First-principles data

Crystal & Space group & Case & Method & Remark & Result \\
\hline
amorphous Ga-Zn oxide (Ga:Zn = 1:1) & - & O atom (neighbours Ga at 1.90 Å (which has 4 O), Ga at 1.92 Å (4 O), Ga at 2.12 Å (4 O), Zn at 2.38 Å (5 O); 1.84 Å from the defect) at an O vacancy (charge +1; the missing O was bonded to 1 Ga and 2 Zn; nearest metals Ga at 1.6 Å, Zn at 1.6 Å, Zn at 2.5 Å, Ga at 3.3 Å and Ga at 3.3 Å) & LAK on r2SCAN geometries & not checked against measurements; a learned potential made the glass; this form is never the stable one in HSE06 & Fermi contact coupling A$_{iso}$ of ¹⁷O -102 MHz; smallest-magnitude principal component of the oxygen-17 hyperfine interaction -87.0 MHz; principal ¹⁷O hyperfine coupling constant of intermediate magnitude -88.0 MHz; principal ¹⁷O hyperfine coupling constant of largest magnitude -131 MHz \\
amorphous Al$_{2}$O$_{3}$ surface with an OH density of 7.2 nm⁻² & - & reaction O-[C4H12NSi]* + MoCl5 → O-MoCl4* + [C4H12NSi]Cl at a full inhibitor layer of bis(dimethylamino)dimethylsilane (bound by SiMe2(NMe2)2 + H* → SiC4H12N* + C2H7N; 1.8 per nm²), in-plane cell area 1.11 nm², pressure of the gas 10 Pa & transition-state theory on rev-vdW-DF2//r2SCAN+rVV10 & not checked against measurements; an unconfirmed saddle; one patch of a glass that a learned potential made; other bonds change too; the slab has a lower form; with estimated vibrations & log10[k(400 °C)/s⁻¹] for the adsorbed precursor state reacting 1.9 \\
gaseous Nb(O)H3 & - & name: trihydridooxoniobium & ωB97X-D3(BJ) & - & Nb–O separation 1.666 Å; center-to-ligand Nb-H separation 1.772 Å; H–Nb–H valence angle 114 degrees; angle H-Nb-O 104 degrees \\
amorphous InGaZnO4 (cooled at 3 K/ps) & - & nearest metal to an H on metal at an O vacancy holding two H (charge 0) & LAK on r2SCAN geometries & such values missed their lab check, which had only other elements; a learned potential made the glass; some sites include a lasting rearrangement of the glass & mean magnitude of the ¹¹⁵In quadrupolar coupling constant C_Q over 5 sites where that atom is In 287 MHz; lower end of the range of ¹¹⁵In C_Q magnitudes at 5 indium sites 154 MHz; largest absolute ¹¹⁵In quadrupole coupling constant C_Q among 5 sites where the atom is In 397 MHz; 1σ scatter of absolute ¹¹⁵In C_Q values over 5 sites occupied by In 100 MHz \\
Gd-substituted GaN in the zinc blende structure, with a Gd cation site fraction of 16.7% & - & fully relaxed, single Ga$_{40}$Gd$_{8}$N$_{48}$ SQS & r2SCAN+rVV10 & - & Q$_{Bader}$(Ga), mean 1.62 e; Q$_{Bader}$(Gd), mean 1.87 e; Q$_{Bader}$(N), mean -1.67 e \\
gas-phase dissociation SiCl2(SMe2) → SiCl2 + Me2S & - & - & CCSD(T)//ωB97X-D3(BJ) & not checked against measurements & dissociation energy at 0 K 0.70 eV \\
In-Ga-Zn oxide (amorphous, 2:2:1 metal atomic ratio) & - & O atom (bonded to 1 In, 1 Ga and 1 Zn; 3.42 Å from the defect) at interstitial H (charge -1; as a hydroxyl; nearest metals Ga at 2.6 Å, In at 2.6 Å, Ga at 2.6 Å, In at 2.7 Å and Ga at 3.1 Å) & r2SCAN & such values missed their lab check; a learned potential made the glass; it may ionize in a larger cell; metals trap two of the electrons, and in HSE06 such forms are almost never as stable as charge +1 & C_Q(¹⁷O) -3.70 MHz; asymmetry η$_{Q}$ of the quadrupole coupling tensor 0.70 \\
the reaction Al(CH3)2ClF* → Al(CH3)2F* + Cl* on Al/Rh-terminated RhAl(110) & - & - & harmonic transition-state theory on rev-vdW-DF2 & this method missed its lab check on barriers & log10 of the forward rate coefficient in s⁻¹ at 200 °C 8.7; log10 of the forward rate coefficient in s⁻¹ at 300 °C 9.5; log10 of the forward rate coefficient in s⁻¹ at 400 °C 10.0; common logarithm of the rate constant of the back reaction in s⁻¹ per site, at 300 °C and unit coverages 7.1 \\
CH$_{2}$CH* → C$_{2}$H$_{2}$* + H* on Al/Sc-terminated Al$_{3}$Sc(111) & - & - & harmonic transition-state theory on r2SCAN+rVV10//rev-vdW-DF2 & the same calculation in rev-vdW-DF2 missed its lab check on barriers & log10 of the forward rate coefficient in s⁻¹ at 200 °C 8.9; log10 of the forward rate coefficient in s⁻¹ at 300 °C 9.6; log10 of the forward rate coefficient in s⁻¹ at 400 °C 10.1; common logarithm of the rate constant of the back reaction in s⁻¹ per site, at 300 °C and unit coverages 6.2 \\
N-decorated O vacancy near the interface of amorphous Al$_{2}$O$_{3}$ on amorphous InGaZn$_{4}$O$_{7}$ & - & distance from interface 1 into the amorphous InGaZn$_{4}$O$_{7}$: 1.0 Å & TASK & one site in one model; a metastable level in HSE06; the glass itself may hold the carrier; the same calculation in HSE06 missed its lab check & (0/-1) charge transition level above the a-InGaZn$_{4}$O$_{7}$ VBM 0.40 eV \\
freestanding (101)-oriented tetragonal HfO$_{2}$ (P42/nmc) thin film with a thickness of 2 cation layers & - & hkl relative to a 3.6 Å × 3.6 Å × 5.2 Å cell, unpassivated & r2SCAN on r2SCAN+rVV10 geometries & not checked against measurements & surface formation energy (mean of both faces) 1.2 J/m²; relative energy with the bulk monoclinic (P21/c) phase set to zero 1018.4 meV per cation; total energy of the corresponding bulk phase relative to the bulk m-phase (P21/c) 147.5 meV per cation; absolute electrostatic potential energy difference between the vacuum regions on either side of the slab 0.00 eV \\
the gas-phase dissociation CrCl4⁻ → CrCl3⁻ + Cl & - & - & ωB97M-V//ωB97X-D3(BJ) & not checked against measurements; unsure, as CCSD(T) disagrees & E$_{diss}$ at 0 K 2.74 eV \\
bare silicon (100) with p(2×2) dimer buckling & - & one impact of a neutral 25 eV Cl atom, 0° off normal, aimed 0.1 Å from the uppermost Si, initial line of flight 0.10 Å from top Si and 1.82 Å from Si at depth 1.4 Å, T$_{sub}$ = 0 K, at the time step with the largest force on the projectile & r2SCAN+rVV10 on r2SCAN geometries & not checked against measurements; one trajectory, not a mean & potential energy relative to the slab at rest and the projectile at infinity 9.34 eV \\
clean Ru(0001) surface & - & reaction Ru(EtCp)2 → Ru(EtCp)* + EtCp* (Ru(EtCp)2 = bis(ethylcyclopentadienyl)ruthenium), in-plane cell area 1.01 nm², pressure of the gas 10 Pa & transition-state theory on rev-vdW-DF2//r2SCAN+rVV10 & this method missed its lab check on sticking probabilities; a higher saddle may lie on the way; a structure isn't fully relaxed; crowded by its periodic images; the adsorbed molecule has a nearly broken bond; with estimated vibrations & base-10 logarithm of the per-site net rate in s⁻¹ at 150 °C, assuming no competing reactions -4.5; base-10 logarithm of the per-site net rate in s⁻¹ at 250 °C, assuming no competing reactions -1.1; base-10 logarithm of the per-site net rate in s⁻¹ at 350 °C, assuming no competing reactions 1.1; base-10 logarithm of the per-site net rate in s⁻¹ at 450 °C, assuming no competing reactions 2.8 \\
polar orthorhombic (Pca21) HfO2 with Y on 12.5% of the cation sites and compensating vacancies on 3.12% of the O sites & - & (111) film at 0% biaxial strain, one quasi-random Hf28Y4O62 cell, single domain, axis 1 the long one and 3 along the polarization as counted from fluorite & r2SCAN & not checked against measurements & elastic stiffness C$_{44}$ 78 GPa; elastic stiffness C$_{55}$ 62 GPa; elastic stiffness C$_{66}$ 103 GPa \\
Σ41 (443)[1-10] symmetric tilt grain boundary in fcc Al & - & - & PBEsol & not checked against measurements & work of separation into two free surfaces 1.64 J/m² \\
ferroelectric Pca2_1 Hf$_{0.5}$Zr$_{0.5}$O$_{2}$(111) film sandwiched between Ru(0001) electrodes under short-circuit conditions & - & 6 cation planes thick, ordered alloy, hcp Ru strained to fit the film, abrupt single-domain model, polarization counted from cubic fluorite, with Si in place of all the outermost cations at its top interface, polarized away from the top interface & TASK on r2SCAN+rVV10 geometries & not checked against measurements; the film became distorted at an interface & out-of-plane electric field in the film (negative when opposite to the polarization) 1.8 MV/cm \\
gas-phase reaction V(iPr)Cl3 → VCl3 + iPr & - & - & PBE0-D3(BJ) & - & bond-breaking enthalpy at 298 K 153.1 kJ/mol; ΔrS(298 K, 1 bar) 186 J/(mol K) \\
gas-phase reaction [La(NHtBu)3]2 → 2 La(NHtBu)3 & - & - & r2SCAN-D4//PBE0-D3(BJ) & not checked against measurements & ΔH_298K of dissociation 199.0 kJ/mol \\
clean Cu(111) surface & - & reaction Ru(EtCp)2 → Ru(EtCp)* + EtCp* (Ru(EtCp)2 = bis(ethylcyclopentadienyl)ruthenium) at a full inhibitor layer of aniline (bound by aniline → C6H6N* + ½ H2; 5.4 per nm²), less one molecule per cell,, 1.48 nm² periodic slab model & rev-vdW-DF2//r2SCAN+rVV10 & not checked against measurements; a surface atom is drawn up, over an unknown barrier; the top may be a constrained point on the way into the layer & apparent barrier (transition state vs. separated reactants) 4.93 eV; ΔE$_{TS}$ = E$_{TS}$(with inhibitor) − E$_{TS}$(without inhibitor), best site on each surface 4.83 eV \\
intermediate in the aqueous cleavage of the Si-N bond of Si(NH2)-NH at a corner of the cage Si4(NH)6, whose other corners bear H (a cluster model of silicon nitride) by water & - & 3 further explicit waters, in pure water, associative path; at this point: adduct & B3LYP-D4/C-PCM & - & d(Si–N) for the bond to the leaving group 1.984 Å; new-bond length d(Si–O) 1.788 Å; angle between the newly formed bond and the leaving-group bond 86 degrees \\
a 4-atom Rh cluster on a free monolayer of MoS2, with one top S in 16 missing & - & lowest form found, unreacted with the surface & r2SCAN+rVV10 & this method missed its lab check; rests on an intact structure that is metastable against reacting with the surface & formation energy per atom relative to the bulk metal 1.66 eV; average binding energy per atom of the supported cluster, free-atom reference (positive = bound) 4.13 eV \\
amorphous In-Ga-Zn oxide (In:Ga:Zn = 5:1:3) & - & Zn atom (neighbours O at 1.95, 1.98, 2.00 and 2.01 Å; H at 1.79 Å; nearest metal Ga at 2.84 Å; 1.79 Å from the defect) at interstitial H (charge 0; as H on metal; nearest metals Zn at 1.8 Å, In at 2.0 Å, In at 2.7 Å, Zn at 2.9 Å and Zn at 3.6 Å) & r2SCAN & a learned potential made the glass; the structure isn't a minimum in HSE06; this form is never the stable one in HSE06 & spin-up minus spin-down s-electron count in the atomic PAW sphere -0.012 electrons; p-orbital spin population in the atom's PAW sphere -0.007 electrons; d-orbital spin population in the atom's PAW sphere 0.081 electrons \\
alpha-TeO2 & P41212 & interstitial C & DD-RSH-CAM & a lower state may be missing; the host's gap may be too wide; this method missed its lab check & trap level E$_{t}$ − E$_{v}$ (4+/2+) 2.36 eV; trap depth E$_{c}$ − E$_{t}$ (4+/2+) 2.57 eV; trap level E$_{t}$ − E$_{v}$ (2+/0) 3.17 eV; trap depth E$_{c}$ − E$_{t}$ (2+/0) 1.76 eV; trap level E$_{t}$ − E$_{v}$ (0/−) 3.54 eV; trap depth E$_{c}$ − E$_{t}$ (0/−) 1.39 eV \\
amorphous SiBCN network in which 8% of the atoms are hydrogen (simulation cell Si$_{28}$B$_{24}$N$_{54}$C$_{8}$H$_{10}$) & - & reaction Si-N + H2 → Si-H + H-N of one molecule with one Si-N bond, for the bond that gave the lowest TS in the search & PBE0-D3(BJ) on r2SCAN+rVV10 geometries & barely checked against measurements; the glass is a bond-switching model; this glass's gap and easiest reactions may be those of defects; probably about 0.2 eV too low, to judge by coupled cluster on molecules; the molecule may have easier ways to react & E$_{a}$ (from the molecule's lowest state next to the bond) 0.85 eV \\
C_1 on Ir(111) & - & - & RPBE & the same calculation in r2SCAN+rVV10 missed its lab check on barriers & adatom migration barrier for hopping in the most favourable direction 0.714 eV \\
alpha-AlF$_{3}$ (01$\bar{1}$2) slab with one surplus AlF$_{3}$ formula unit on the surface & - & reaction AlCl* + F* + HCl(g) → AlCl2* + HF(g) at the added Al atom (originally bonded to 5 F), in-plane supercell area: 1.92 nm2 & r2SCAN+rVV10 & not checked against measurements; a state may be metastable & ligand uptake energy (negative = exothermic) 0.46 eV \\
cleavage of hydrogen from surface-bound CHCHCHCHCH, with CHCHCHCCH and H both staying adsorbed, on NbSi$_{2}$(10$\bar{1}$2) terminated by silicon & - & - & harmonic transition-state theory on rev-vdW-DF2 & this method missed its lab check on barriers & log10 of the forward rate coefficient in s⁻¹ at 200 °C 6.4; log10 of the forward rate coefficient in s⁻¹ at 300 °C 7.6; log10 of the forward rate coefficient in s⁻¹ at 400 °C 8.4; common logarithm of the rate constant of the back reaction in s⁻¹ per site, at 300 °C and unit coverages 3.2 \\
Pca2_1 ZrO$_{2}$ (110) slab in vacuum (8 cation layers) & - & polar along c, each face carrying 2 H$_{2}$O per 37 Å² surface cell & r2SCAN+rVV10 & not checked against measurements & mean Bader charge of the cations in cation layer 1, counted inward from the surface and averaged over the two faces 2.68 e; mean Bader charge of the cations in cation layer 2, counted inward from the surface and averaged over the two faces 2.68 e; mean Bader charge of the cations in cation layer 3, counted inward from the surface and averaged over the two faces 2.68 e; mean Bader charge of the cations in cation layer 4, counted inward from the surface and averaged over the two faces 2.68 e \\
amorphous In-Ga oxide (In:Ga = 3:1) & - & O atom (bonded to 3 In and 1 Ga at 1.97 to 2.30 Å), defect-free, quenched sample 2 & r2SCAN with semicore states & such values missed their lab check; a learned potential made the glass & C_Q(¹⁷O) 2.32 MHz \\
gaseous TiCl2Br⁻ & - & triplet, anion of: bromodichlorotitanium & ωB97X-D3(BJ) & - & Hirshfeld charge q(Ti) 0.15 e; least positive Hirshfeld partial charge among the chlorine atoms -0.39 e; most positive chlorine Hirshfeld atomic charge -0.36 e; Hirshfeld charge q(Br) -0.40 e; Hirshfeld spin on Ti 1.88; minimum Hirshfeld atomic spin population ρ$_{s}$(Cl) 0.02 \\
dried amorphous SiO2, with strained, exposed Si and 1.4 free OH per nm² & - & reaction SiH4 → SiH3* + H* (opening one of the surface's Si-O bonds), 1.45 nm² cell, gas at 10 Pa & transition-state theory on optB88-vdW//r2SCAN+rVV10 & r2SCAN+rVV10 missed its lab check on sticking probabilities; one patch of a glass that a learned potential made; the product can fall back, so it assumes a further step that takes 1 s; the slab has a lower form & base-10 logarithm of the per-site net rate in s⁻¹ at 150 °C, assuming no competing reactions 0.0; base-10 logarithm of the per-site net rate in s⁻¹ at 250 °C, assuming no competing reactions 0.3; base-10 logarithm of the per-site net rate in s⁻¹ at 350 °C, assuming no competing reactions -0.3; base-10 logarithm of the per-site net rate in s⁻¹ at 450 °C, assuming no competing reactions -1.7 \\